First-principles data

[harmonic transition-state theory on RPBE//rev-vdW-DF2] reaction Rh(EtCp)(chd)* + O* → Rh(EtCp)* + cyclo[CH(O)CH2CH2CHCHCH]* on Rh(111), chd: 1,3-cyclohexadiene (remark: the path may rise further; only an estimate, as no saddle converged): log10 of the forward rate constant in s⁻¹ (200 °C, per site at unit coverages) = 0.8, log10 of the forward rate constant in s⁻¹ (300 °C, per site at unit coverages) = 2.8, log10 of the forward rate constant in s⁻¹ (400 °C, per site at unit coverages) = 4.3, log10 of the backward rate constant in s⁻¹ (300 °C, per site at unit coverages) = -7.2
[r²SCAN+rVV10] Cl on S's site near the interface of amorphous HfO2 on monolayer MoS2, located in the single layer of MoS2, 1.3 Å off interface #1 (remark: one site in one model; includes a wider rearrangement of the stack; a broken-symmetry spin state; its depth differs with its charge; the same calculation in HSE06 missed its lab check): transition level above valence band of monolayer MoS2 (+1/-2) = 1.43 eV, transition level above valence band of monolayer MoS2 (0/-2) = 1.42 eV
[HSE06 on r²SCAN geometries] In-Ga-Zn oxide (amorphous, 10:1:1 metal atomic ratio), O atom (bonded to 2 In and 1 Ga; to 3 In and 1 Ga without the defect; 3.74 Å from the defect) at interstitial H (charge -1; as H on metal; nearest metals In at 1.8 Å, In at 2.7 Å, In at 2.7 Å, In at 3.1 Å and In at 3.1 Å) (remark: such values missed their lab check; a learned potential made the glass; usually not the lowest form at this charge): quadrupole coupling C_Q of ¹⁷O = 4.38 MHz
[G0W0 from r²SCAN + r²SCAN relaxation energies] alpha-BeO, Ga-on-Be substitution (remark: the host's gap may be too narrow; not converged with the cell's size; not checked against measurements): transition level above valence band (+1/-1) = 8.00 eV